Relaxed structures from a DFT study of interstitial O near the interface of SiO2 on the polar faces of GaN

They can include metastable forms and reference structures, such as a clean host or a free molecule. Learned potentials proposed many of the starting structures, and made any amorphous part.

A periodic cell (Ga79H6N75O74Si33, charge -2), relaxed in HSE06:
267
Lattice="11.4786 0 0 -0.4415 11.4701 0 0.483 -0.349 25.1699" pbc="T T T"
N 2.305 8.862 0.426
N 8.458 7.219 0.505
N 4.597 11.127 0.6
N 9.381 4.195 0.687
N 6.252 4.89 0.734
N 3.23 5.744 0.7
N 0.119 6.489 0.706
N 5.415 8.024 0.68
N 1.888 0.47 0.841
N 1.011 3.479 0.837
N 10.707 9.574 0.816
N 7.717 10.366 0.839
N 10.311 1.202 0.897
N 7.199 1.934 0.89
N 4.117 2.73 0.954
Ga 4.076 9.359 1.218
Ga 8.016 5.444 1.27
Ga 1.883 7.07 1.258
Ga 10.255 7.746 1.256
Ga 7.199 8.561 1.333
Ga 1.026 10.097 1.316
Ga 6.759 0.126 1.398
Ga 3.719 0.893 1.353
Ga 8.975 2.445 1.44
Ga 2.767 4.003 1.424
Ga 11.123 4.748 1.361
Ga 5.003 6.213 1.368
Ga 0.562 1.714 1.496
Ga 5.885 3.195 1.525
Ga 9.452 10.9 1.49
N 8.061 5.497 3.247
N 1.9 7.046 3.225
N 10.247 7.777 3.229
N 4.097 9.32 3.2
N 6.758 0.126 3.343
N 3.682 0.891 3.315
N 2.771 3.981 3.346
N 11.143 4.726 3.305
N 4.994 6.26 3.299
N 7.193 8.543 3.275
N 1.02 10.069 3.265
N 0.581 1.681 3.403
N 8.951 2.442 3.378
N 5.878 3.194 3.427
N 9.414 10.851 3.4
Ga 3.222 5.772 3.941
Ga 0.12 6.526 3.899
Ga 8.505 7.261 3.944
Ga 5.417 8.053 3.93
Ga 2.355 8.813 3.916
Ga 10.733 9.544 3.942
Ga 1.912 0.379 3.957
Ga 10.286 1.172 4.026
Ga 7.197 1.904 4.029
Ga 4.091 2.683 3.994
Ga 1.004 3.479 3.988
Ga 9.374 4.239 3.974
Ga 6.319 4.998 3.989
Ga 7.639 10.321 3.991
Ga 4.548 11.08 3.959
N 1.897 0.372 5.889
N 4.093 2.688 5.92
N 1.005 3.464 5.901
N 9.37 4.228 5.912
N 6.311 4.993 5.922
N 3.241 5.757 5.868
N 0.127 6.519 5.851
N 8.502 7.265 5.892
N 5.433 8.047 5.886
N 2.366 8.811 5.854
N 10.728 9.55 5.874
N 7.641 10.321 5.934
N 4.555 11.08 5.9
N 10.286 1.156 5.95
N 7.187 1.908 5.955
Ga 3.662 0.888 6.536
Ga 2.767 3.984 6.543
Ga 11.15 4.726 6.527
Ga 1.912 7.024 6.491
Ga 10.268 7.783 6.537
Ga 1.013 10.051 6.526
Ga 6.752 0.121 6.597
Ga 0.592 1.671 6.554
Ga 8.956 2.432 6.582
Ga 5.864 3.206 6.578
Ga 8.058 5.496 6.611
Ga 4.993 6.267 6.579
Ga 7.193 8.542 6.588
Ga 4.118 9.31 6.579
Ga 9.421 10.827 6.58
N 3.653 0.892 8.448
N 11.139 4.707 8.446
N 1.933 7.012 8.399
N 1.004 10.016 8.447
N 6.753 0.124 8.537
N 0.615 1.671 8.471
N 8.958 2.416 8.504
N 5.86 3.208 8.509
N 2.753 3.996 8.453
N 5.01 6.267 8.522
N 10.252 7.776 8.472
N 7.205 8.549 8.539
N 4.134 9.312 8.535
N 9.444 10.823 8.521
N 8.041 5.485 8.562
Ga 0.162 6.506 8.991
Ga 1.898 0.331 9.109
Ga 10.339 1.168 9.136
Ga 4.049 2.698 9.093
Ga 2.336 8.766 9.111
Ga 7.184 1.927 9.165
Ga 1.011 3.466 9.16
Ga 9.387 4.197 9.157
Ga 3.231 5.749 9.176
Ga 8.509 7.266 9.214
Ga 5.461 8.022 9.226
Ga 10.751 9.523 9.2
Ga 7.675 10.341 9.2
Ga 4.516 11.146 9.178
Ga 6.266 4.966 9.263
N 0.215 6.516 10.85
N 1.878 0.205 10.977
N 10.396 1.187 11.035
N 4.002 2.719 10.954
N 2.384 8.736 11.036
N 7.175 1.935 11.093
N 0.944 3.499 11.095
N 9.368 4.179 11.092
N 3.253 5.748 11.062
N 7.731 10.377 11.128
N 4.469 11.179 11.146
N 8.498 7.252 11.188
N 5.484 8.057 11.235
N 10.768 9.434 11.198
N 6.226 4.94 11.26
Ga 4.108 9.355 11.461
Ga 11.136 4.824 11.574
Ga 10.346 7.579 11.647
Ga 6.743 0.159 11.724
Ga 8.991 2.359 11.717
Ga 5.723 3.078 11.728
Ga 1.921 6.95 11.745
Ga 9.555 10.88 11.735
Ga 0.742 1.608 11.758
Ga 8.024 5.422 11.786
Ga 1.088 9.983 11.806
Ga 3.473 1.074 11.861
Ga 2.712 3.885 11.885
Ga 7.266 8.632 11.904
Ga 4.892 6.247 11.953
O 2.142 1.82 12.961
O 10.661 6.003 13.061
O 5.047 2.156 13.241
H 2.865 4.378 13.324
H 1.703 6.922 13.262
O 10.672 -0.105 13.386
O 6.128 11.234 13.45
O 8.922 1.9 13.471
O 8.209 5.313 13.583
O 1.52 9.708 13.562
O 7.427 8.957 13.708
O 4.768 6.414 13.796
Si 9.642 5.548 14.249
Si 9.717 0.796 14.338
Si 6.983 10.332 14.457
Si 5.008 2.472 14.82
Si 2.34 9.5 14.907
O 6.105 3.676 14.967
O 10.148 4.214 14.99
O 3.163 8.106 14.989
O 3.439 10.692 15.011
O 8.257 11.189 15.024
Si 3.917 6.685 15.136
O 9.659 6.788 15.305
O 3.578 2.981 15.368
O 2.787 5.524 15.386
O 10.576 1.619 15.463
O 5.423 1.202 15.741
O 0.99 3.475 15.72
O 5.952 10.148 15.714
Si 10.905 3.136 15.922
Si 2.496 4.024 15.928
Si 4.667 11.098 15.976
O 7.4 5.833 16.103
Si 6.809 4.312 16.249
O 1.418 9.558 16.232
Si 8.555 6.933 16.457
O 4.803 6.753 16.554
O 8.188 8.505 16.668
O 7.926 3.28 16.774
O 10.44 9.93 16.906
O 5.672 4.435 17.403
O 10.379 3.283 17.483
O 2.631 4.106 17.529
Si 0.452 9.62 17.485
Si 8.962 9.661 17.506
O 4.21 10.855 17.516
O 8.02 10.951 17.751
Si 5.286 5.935 17.883
O 9.141 6.487 17.901
Si 8.864 3.182 18.087
O 0.495 8.206 18.306
O 0.916 10.813 18.506
O 6.616 6.431 18.733
O 8.587 1.813 18.892
Si 2.744 4.879 18.911
O 4.065 5.825 18.939
Si 4.857 -0.139 19.035
O 9.316 9.189 19.027
Si 7.98 0.327 19.051
O 8.42 4.366 19.122
Si 8.155 5.969 19.078
O 6.392 0.318 19.223
O 1.458 5.829 19.178
O 3.969 1.195 19.292
Si 0.983 7.32 19.572
Si 1.18 -0.13 20.032
O 2.867 3.685 19.983
O 4.004 10.084 20.017
O 2.261 8.063 20.222
O 1.625 1.408 20.282
Si 3.096 2.125 20.292
Si 9.414 10.105 20.359
O 8.13 11.078 20.39
O 10.677 11.107 20.437
O 8.61 6.623 20.479
O 11.24 7.14 20.647
Si 2.849 9.392 20.929
O 1.647 10.466 21.038
Si 9.783 7.373 21.299
O 9.507 8.96 21.482
O 3.932 2.199 21.674
O 5.348 0.054 22.346
O 3.232 8.94 22.45
Si 4.818 1.488 22.801
O 9.671 6.774 22.829
O 5.728 8.971 23.407
O 4.941 4.512 23.479
O 11.063 4.604 23.53
O 2.343 5.056 23.548
O 1.137 7.649 23.507
O 9.799 2.243 23.598
O 6.026 2.26 23.561
O 8.368 4.413 23.619
O 6.983 6.579 23.647
O 1.121 1.182 23.729
O 7.789 -0.24 23.802
O 4.281 6.93 23.797
O 8.315 8.649 23.823
Si 2.299 8.704 23.776
Ga 5.602 10.711 23.786
O 9.905 10.662 23.827
O 3.692 1.042 23.947
Ga 0.774 5.9 23.924
Si 8.534 7.067 23.941
O 1.653 10.204 23.867
Si 9.797 3.778 24.038
Ga 6.609 4.016 23.961
Ga 10.855 0.9 24.102
Si 3.79 5.399 24.079
Si 5.744 7.571 24.085
Si 8.442 10.178 24.247
Si 2.313 0.279 24.259
H 7.654 1.546 25.038
H 1.5 3.072 24.986
H 11.134 9.345 24.972
H 4.688 2.396 25.112

A periodic cell (Ga79H6N75O74Si33, charge -2), relaxed in HSE06:
267
Lattice="11.4786 0 0 -0.4415 11.4701 0 0.483 -0.349 25.1699" pbc="T T T"
N 2.288 8.893 0.431
N 8.444 7.257 0.516
N 4.588 11.157 0.586
N 9.37 4.232 0.683
N 6.241 4.928 0.72
N 3.215 5.778 0.698
N 0.104 6.52 0.704
N 5.404 8.06 0.678
N 1.879 0.505 0.839
N 1.003 3.518 0.831
N 10.701 9.607 0.809
N 7.715 10.396 0.823
N 10.307 1.234 0.886
N 7.191 1.972 0.871
N 4.105 2.771 0.941
Ga 4.065 9.394 1.21
Ga 3.714 0.932 1.332
Ga 8.003 5.478 1.265
Ga 1.868 7.101 1.256
Ga 10.248 7.781 1.255
Ga 7.189 8.596 1.328
Ga 1.016 10.135 1.317
Ga 6.755 0.161 1.368
Ga 8.97 2.479 1.42
Ga 2.757 4.043 1.425
Ga 11.113 4.783 1.357
Ga 4.99 6.247 1.359
Ga 0.556 1.755 1.485
Ga 5.875 3.235 1.504
Ga 9.45 10.934 1.476
N 8.058 5.546 3.242
N 1.898 7.089 3.222
N 10.25 7.823 3.229
N 4.093 9.362 3.191
N 6.76 0.172 3.315
N 3.683 0.94 3.296
N 2.768 4.031 3.347
N 11.146 4.774 3.304
N 4.988 6.302 3.289
N 7.193 8.582 3.261
N 1.021 10.115 3.259
N 0.584 1.733 3.393
N 8.956 2.492 3.358
N 5.874 3.246 3.405
N 9.422 10.895 3.387
Ga 1.914 0.429 3.938
Ga 3.22 5.823 3.945
Ga 0.122 6.574 3.899
Ga 8.509 7.309 3.94
Ga 5.417 8.094 3.91
Ga 2.35 8.857 3.91
Ga 10.741 9.588 3.938
Ga 4.549 11.127 3.932
Ga 10.29 1.222 4.003
Ga 7.197 1.958 3.987
Ga 4.092 2.731 3.976
Ga 1.003 3.527 3.989
Ga 9.376 4.29 3.958
Ga 6.316 5.047 3.98
Ga 7.643 10.361 3.953
N 2.361 8.86 5.846
N 1.903 0.432 5.868
N 10.295 1.217 5.929
N 7.195 1.982 5.905
N 4.101 2.747 5.903
N 1.013 3.52 5.909
N 9.384 4.297 5.895
N 6.315 5.054 5.915
N 3.245 5.82 5.878
N 0.136 6.58 5.853
N 8.517 7.325 5.892
N 5.443 8.091 5.858
N 10.756 9.603 5.873
N 7.658 10.36 5.885
N 4.565 11.134 5.871
Ga 6.789 0.185 6.512
Ga 3.667 0.946 6.505
Ga 0.603 1.72 6.544
Ga 8.958 2.502 6.532
Ga 2.785 4.041 6.537
Ga 11.16 4.796 6.521
Ga 1.913 7.084 6.516
Ga 10.284 7.842 6.547
Ga 4.123 9.348 6.536
Ga 1.04 10.123 6.535
Ga 9.431 10.876 6.527
Ga 5.871 3.265 6.558
Ga 8.065 5.556 6.597
Ga 5.001 6.33 6.587
Ga 7.191 8.595 6.57
N 6.842 0.203 8.421
N 3.67 0.947 8.413
N 8.96 2.508 8.448
N 11.159 4.792 8.447
N 1.931 7.077 8.434
N 0.621 1.724 8.479
N 5.868 3.276 8.492
N 2.782 4.05 8.456
N 8.055 5.553 8.549
N 5.02 6.338 8.537
N 10.28 7.858 8.494
N 7.195 8.604 8.521
N 4.14 9.347 8.461
N 1.06 10.128 8.465
N 9.465 10.88 8.454
Ga 10.289 1.224 9.032
Ga 4.607 11.17 8.993
Ga 7.198 1.994 9.119
Ga 4.079 2.729 9.087
Ga 1.025 3.542 9.093
Ga 9.404 4.268 9.139
Ga 0.17 6.576 9.055
Ga 7.705 10.392 9.136
Ga 1.952 0.418 9.162
Ga 3.247 5.815 9.173
Ga 8.508 7.338 9.187
Ga 2.368 8.847 9.154
Ga 10.805 9.646 9.175
Ga 6.281 5.033 9.261
Ga 5.438 8.116 9.267
N 4.72 11.228 10.833
N 10.293 1.246 10.937
N 4.019 2.704 10.964
N 0.171 6.581 10.956
N 2.411 8.804 11.044
N 1.919 0.462 11.126
N 7.201 2.023 11.053
N 0.975 3.542 11.053
N 9.402 4.242 11.055
N 3.259 5.785 11.079
N 10.878 9.624 11.138
N 7.804 10.407 11.058
N 8.529 7.334 11.178
N 6.255 5.006 11.263
N 5.453 8.156 11.269
Ga 0.576 1.72 11.374
Ga 10.357 7.852 11.446
Ga 6.853 0.199 11.59
Ga 8.969 2.459 11.713
Ga 5.744 3.129 11.722
Ga 2.781 4.002 11.747
Ga 11.151 4.847 11.652
Ga 4.102 9.585 11.66
Ga 9.582 10.931 11.699
Ga 3.833 0.875 11.778
Ga 8.078 5.489 11.776
Ga 1.932 7.062 11.778
Ga 7.253 8.699 11.871
Ga 4.925 6.344 11.955
Ga 1.365 10.137 12.081
O 3.154 10.759 12.79
O 4.987 2.132 13.208
O 6.57 -0.177 13.313
H 2.663 3.921 13.271
H 1.799 6.865 13.284
O 10.618 -0.043 13.36
O 11.029 5.393 13.373
O 8.944 1.992 13.465
O 8.365 5.274 13.534
O 7.412 9.018 13.663
O 4.781 6.306 13.797
O 1.137 9.44 13.785
Si 9.657 0.826 14.332
Si 9.755 5.352 14.332
Si 6.897 10.383 14.378
Si 4.942 2.383 14.809
O 3.191 8.04 14.942
O 6.101 3.516 15.015
Si 2.164 9.304 15.012
O 8.144 11.254 14.996
Si 3.911 6.608 15.122
O 3.479 2.911 15.279
O 9.904 4.105 15.339
O 2.757 5.455 15.33
O 9.699 6.69 15.288
O 3.098 10.583 15.378
O 10.552 1.542 15.499
O 5.787 10.103 15.544
O 5.247 1.081 15.707
O 0.913 3.431 15.753
Si 2.438 3.976 15.902
Si 4.511 10.984 16.015
Si 10.846 3.031 16.06
O 7.434 5.664 16.096
Si 6.824 4.156 16.296
Si 8.58 6.792 16.435
O 1.289 9.065 16.36
O 4.789 6.642 16.548
O 8.154 8.358 16.656
O 7.879 3.094 16.894
O 10.363 9.83 17.02
O 5.662 4.331 17.418
O 2.651 4.051 17.488
O 10.38 3.07 17.642
Si 0.367 9.449 17.577
Si 8.865 9.515 17.55
O 4.344 10.739 17.605
O 7.918 10.809 17.812
Si 5.29 5.837 17.883
O 9.149 6.354 17.895
Si 8.841 3.03 18.194
O 0.953 10.712 18.449
O 0.335 8.148 18.564
O 6.627 6.329 18.73
Si 2.744 4.797 18.889
O 4.073 5.729 18.947
O 8.574 1.671 19.016
Si 4.869 -0.231 19.115
Si 7.952 0.191 19.148
O 1.459 5.746 19.15
Si 8.167 5.866 19.088
O 9.16 9.003 19.066
O 8.409 4.259 19.181
O 3.949 1.092 19.308
O 6.378 0.248 19.392
Si 0.974 7.186 19.685
O 2.814 3.58 19.935
Si 1.162 -0.245 19.974
O 3.979 9.988 20.072
O 1.602 1.289 20.271
Si 3.06 2.033 20.28
O 2.279 7.913 20.307
O 10.642 10.985 20.3
Si 9.401 9.954 20.355
O 8.638 6.522 20.49
O 8.117 10.917 20.468
O 11.291 6.89 20.798
Si 2.816 9.294 20.957
O 1.576 10.327 21.006
Si 9.812 7.238 21.338
O 9.629 8.84 21.485
O 3.887 2.171 21.664
O 5.33 0.061 22.338
O 3.21 8.932 22.495
Si 4.801 1.495 22.789
O 9.649 6.714 22.884
O 5.735 8.987 23.393
O 6.01 2.279 23.536
O 4.914 4.519 23.48
O 11.07 4.593 23.532
O 2.326 5.1 23.542
O 1.086 7.687 23.539
O 9.779 2.256 23.604
O 8.349 4.409 23.61
O 1.118 1.221 23.723
O 6.974 6.599 23.662
O 7.779 -0.217 23.797
O 4.282 6.947 23.798
Si 2.257 8.732 23.803
O 8.328 8.674 23.796
Ga 5.594 10.725 23.772
O 9.899 10.69 23.806
Ga 6.59 4.034 23.945
Ga 0.747 5.925 23.916
O 1.624 10.237 23.867
O 3.69 1.056 23.953
Si 9.783 3.794 24.032
Si 8.518 7.093 23.96
Ga 10.853 0.925 24.09
Si 3.775 5.425 24.077
Si 5.735 7.595 24.084
Si 8.439 10.203 24.23
Si 2.301 0.31 24.258
H 7.651 1.587 25.018
H 1.493 3.118 24.98
H 11.134 9.371 24.964
H 4.666 2.443 25.098

A periodic cell (Ga79H6N75O74Si33, charge +1, net moment 1 μB), relaxed in HSE06:
267
Lattice="11.4786 0 0 -0.4415 11.4701 0 0.483 -0.349 25.1699" pbc="T T T"
N 8.451 7.217 0.524
N 2.3 8.86 0.451
N 4.587 11.124 0.615
N 9.373 4.198 0.707
N 3.218 5.745 0.72
N 0.113 6.493 0.721
N 5.405 8.022 0.699
N 6.24 4.893 0.751
N 10.705 9.574 0.833
N 1.884 0.473 0.857
N 10.306 1.202 0.914
N 7.187 1.937 0.904
N 1.002 3.481 0.854
N 7.712 10.362 0.86
N 4.101 2.731 0.971
Ga 4.068 9.358 1.219
Ga 8.004 5.444 1.264
Ga 1.875 7.072 1.263
Ga 10.248 7.746 1.252
Ga 7.189 8.558 1.33
Ga 1.023 10.101 1.315
Ga 6.751 0.126 1.385
Ga 3.712 0.893 1.352
Ga 8.967 2.445 1.431
Ga 2.756 4.008 1.431
Ga 11.115 4.753 1.357
Ga 4.989 6.213 1.372
Ga 0.556 1.716 1.496
Ga 5.87 3.198 1.521
Ga 9.449 10.9 1.488
N 10.241 7.785 3.245
N 4.082 9.325 3.223
N 6.742 0.131 3.348
N 3.668 0.9 3.338
N 11.136 4.738 3.319
N 8.046 5.508 3.258
N 4.973 6.266 3.318
N 1.888 7.054 3.251
N 7.178 8.545 3.285
N 1.014 10.079 3.284
N 0.572 1.69 3.423
N 8.937 2.451 3.387
N 5.855 3.203 3.437
N 2.756 3.99 3.366
N 9.407 10.854 3.415
Ga 9.364 4.254 3.948
Ga 3.204 5.779 3.944
Ga 0.111 6.535 3.896
Ga 8.497 7.271 3.927
Ga 5.402 8.058 3.917
Ga 2.341 8.821 3.919
Ga 10.731 9.549 3.931
Ga 4.535 11.085 3.948
Ga 1.9 0.387 3.954
Ga 10.271 1.18 4.003
Ga 7.175 1.912 3.998
Ga 4.071 2.693 3.988
Ga 0.989 3.491 3.982
Ga 6.303 5.007 3.972
Ga 7.626 10.324 3.959
N 1.88 0.389 5.922
N 7.152 1.925 5.94
N 4.063 2.703 5.943
N 0.985 3.481 5.918
N 9.359 4.258 5.903
N 6.29 5.008 5.925
N 3.214 5.763 5.9
N 0.117 6.535 5.879
N 8.496 7.285 5.896
N 5.412 8.054 5.897
N 2.345 8.826 5.889
N 10.735 9.561 5.89
N 7.627 10.328 5.922
N 4.538 11.087 5.919
N 10.26 1.171 5.953
Ga 6.748 0.134 6.546
Ga 3.654 0.901 6.516
Ga 0.562 1.694 6.515
Ga 8.918 2.467 6.507
Ga 5.838 3.225 6.545
Ga 11.133 4.746 6.512
Ga 1.897 7.04 6.501
Ga 10.258 7.799 6.524
Ga 1.005 10.071 6.533
Ga 9.406 10.825 6.521
Ga 2.739 3.994 6.552
Ga 8.041 5.518 6.57
Ga 4.969 6.276 6.558
Ga 7.176 8.551 6.551
Ga 4.101 9.313 6.565
N 8.893 2.474 8.437
N 1.923 7.044 8.442
N 6.762 0.138 8.511
N 3.65 0.898 8.477
N 0.556 1.696 8.475
N 5.815 3.232 8.505
N 2.706 3.991 8.509
N 11.122 4.731 8.464
N 8.018 5.521 8.539
N 4.971 6.271 8.528
N 10.255 7.812 8.492
N 7.185 8.557 8.521
N 1.011 10.078 8.527
N 9.435 10.811 8.485
N 4.114 9.313 8.56
Ga 1.88 0.416 9.019
Ga 10.225 1.186 8.973
Ga 0.146 6.53 8.988
Ga 7.146 1.954 9.095
Ga 4.033 2.707 9.082
Ga 9.352 4.234 9.102
Ga 2.324 8.794 9.143
Ga 7.672 10.335 9.132
Ga 4.547 11.13 9.103
Ga 0.947 3.472 9.158
Ga 6.256 4.994 9.209
Ga 3.206 5.757 9.169
Ga 8.5 7.29 9.177
Ga 5.455 8.019 9.187
Ga 10.75 9.552 9.188
N 10.086 1.206 10.848
N 0.21 6.549 10.858
N 1.602 0.665 10.999
N 3.971 2.688 10.985
N 9.327 4.231 11.046
N 7.074 1.961 11.051
N 3.227 5.709 11.103
N 2.386 8.772 11.119
N 7.773 10.34 11.085
N 4.609 11.114 11.086
N 0.842 3.479 11.203
N 6.215 4.979 11.232
N 8.501 7.28 11.159
N 5.485 8.031 11.213
N 10.814 9.503 11.293
Ga 4.151 9.324 11.457
Ga 6.875 0.137 11.649
Ga 8.831 2.463 11.638
Ga 11.06 4.888 11.589
Ga 0.169 1.748 11.729
Ga 5.727 3.179 11.685
Ga 10.319 7.593 11.671
Ga 9.54 10.928 11.651
Ga 2.691 3.946 11.801
Ga 8.009 5.475 11.768
Ga 1.901 6.925 11.77
Ga 4.09 1.047 11.934
Ga 7.264 8.614 11.87
O 2.345 0.172 12.019
Ga 4.906 6.263 11.959
Ga 1.071 9.721 12.135
O 10.603 6.079 13.048
O 10.979 0.471 13.133
O 4.976 2.104 13.256
H 2.683 3.847 13.327
H 1.675 6.938 13.287
O 6.648 -0.14 13.395
O 8.938 2.072 13.406
O 8.185 5.32 13.556
O 7.401 8.966 13.653
O 4.809 6.362 13.78
O 1.351 9.608 13.871
Si 9.813 1.005 14.226
Si 9.595 5.603 14.255
Si 7.08 10.388 14.362
O 8.52 11.156 14.644
Si 4.989 2.449 14.878
O 6.08 3.65 14.949
O 10.166 4.288 14.973
O 3.206 8.039 14.963
O 3.54 10.601 14.983
Si 3.966 6.627 15.135
Si 2.402 9.426 15.071
O 2.833 5.458 15.29
O 9.618 6.848 15.285
O 3.523 2.908 15.354
O 10.558 1.718 15.458
O 5.425 1.179 15.748
O 0.992 3.492 15.69
O 6.126 10.266 15.675
Si 10.9 3.231 15.949
Si 2.497 4.02 15.943
Si 4.746 11.061 15.988
O 7.409 5.825 16.07
Si 6.817 4.307 16.235
O 4.822 6.712 16.543
Si 8.543 6.944 16.477
O 1.621 9.519 16.456
O 7.945 3.277 16.735
O 8.206 8.518 16.701
O 10.533 9.832 16.865
O 5.677 4.414 17.381
O 10.379 3.358 17.49
O 2.633 4.153 17.518
Si 9.056 9.645 17.519
O 4.275 10.78 17.501
Si 0.497 9.561 17.586
O 8.148 10.972 17.693
Si 5.301 5.912 17.896
O 9.147 6.463 17.893
Si 8.857 3.194 18.083
O 0.509 8.139 18.371
O 0.87 10.786 18.587
O 6.633 6.428 18.711
O 8.611 1.809 18.851
Si 2.768 4.865 18.943
O 4.084 5.819 18.942
Si 4.907 -0.198 19.038
Si 8.039 0.308 19.008
O 9.428 9.219 19.039
O 6.449 0.261 19.148
O 8.387 4.357 19.115
Si 8.165 5.964 19.088
O 4.011 1.13 19.288
O 1.481 5.787 19.256
Si 1.006 7.28 19.653
O 2.939 3.633 19.944
O 4.052 10.029 20.017
Si 1.201 -0.138 20.112
O 1.666 1.398 20.302
Si 3.151 2.081 20.292
O 2.285 8.041 20.273
Si 9.456 10.109 20.4
O 8.169 11.073 20.354
O 8.626 6.617 20.478
O 10.712 11.108 20.57
O 11.256 7.113 20.712
Si 2.895 9.372 20.96
O 1.715 10.467 21.075
Si 9.786 7.358 21.33
O 9.491 8.941 21.498
O 3.979 2.189 21.668
O 5.361 0.046 22.349
O 3.261 8.937 22.487
Si 4.837 1.479 22.816
O 9.661 6.756 22.851
O 5.736 8.961 23.423
O 4.931 4.497 23.501
O 1.142 7.646 23.523
O 9.781 2.236 23.629
O 6.035 2.25 23.593
O 8.365 4.422 23.646
O 11.064 4.594 23.553
O 2.334 5.043 23.567
O 1.119 1.182 23.747
O 6.972 6.566 23.669
O 7.786 -0.244 23.831
O 4.272 6.923 23.818
O 8.312 8.638 23.847
Si 2.303 8.7 23.792
Ga 5.603 10.699 23.787
Ga 0.77 5.898 23.925
O 1.652 10.197 23.891
O 9.905 10.653 23.853
O 3.697 1.033 23.952
Ga 6.604 4.014 23.965
Si 8.523 7.054 23.956
Ga 10.851 0.896 24.103
Si 9.792 3.775 24.051
Si 3.781 5.391 24.091
Si 5.736 7.561 24.098
Si 2.314 0.277 24.265
Si 8.44 10.169 24.262
H 7.639 1.553 25.05
H 1.494 3.075 25.002
H 11.133 9.348 24.988
H 4.667 2.399 25.127
